Computed values

| formula | symmetry | system | method | remark | result |
|---|---|---|---|---|---|
| TiSi$_{2}$O$_{6}$ | Pbca | - | HSE | - | theoretical band gap 5.19 eV |
| Nb$_{6}$O (110) surface | C2/m | - | r²SCAN | - | surface energy 2.42 J/m² |
| Mg2Ta2Mo3N8 | Cmcm | (023) surface | r²SCAN | may be polar | surface energy 2.79 J/m² |
| HfTaSi | Pnma | (210) surface | r²SCAN | - | surface energy 2.36 J/m² |
| perovskite GdTiO$_{3}$ (100) surface | - | - | r²SCAN | on (100), with the saddle 0.52 eV below the gas | barrier to splitting gaseous NH3 in r2SCAN 0.00 eV |
| Y3TcO7 | C2221 | - | r²SCAN | - | volume 13.1 Å³ per atom |
| CaHf$_{4}$Ge$_{4}$ | P2$_{1}$/c | - | r²SCAN | - | formation energy -0.72 eV per atom |
| W$_{3}$Al | P4/mmm | - | r²SCAN | - | volume 15.6 Å³ per atom |
| RbBi$_{3}$O$_{5}$ | Pc | - | GGA-PBEsol | - | density 7.75 g/cm³; energy above competing phases 67 meV/atom |
| IrPt | Pmmn | - | revTPSS | - | volume 14.5 Å³ per atom |
| KSc3Ta2W2O16 | P2/c | - | r²SCAN | - | volume 12.4 Å³ per atom |
| CaTi$_{2}$VSb$_{4}$ | Fmmm | - | r²SCAN | - | volume 22.0 Å³ per atom |